Computed values

## cubic La2O3
revPBE+D3 results
unit cell dimension a: 11.345 Å
measured: a = 11.329 Å (cubic, powder, 298 K, minority phase in V-Fe-Ti-Cr-La alloy, 3 at% La, XRD Rietveld refinement)